Calculated properties

formula & case & functional & remark & vertical ionization energy [eV] & adiabatic ionization energy [eV] & vertical electron affinity [eV] & adiabatic electron affinity [eV] & anion vertical detachment energy [eV] \\
\hline
gaseous SiCl2(OSiMe3) & name: dichloro(trimethylsiloxo)silicon & r2SCAN-D4//ωB97X-D3(BJ) & not checked against measurements & 8.62 & 7.06 & 1.21 & 2.31 & 3.28 \\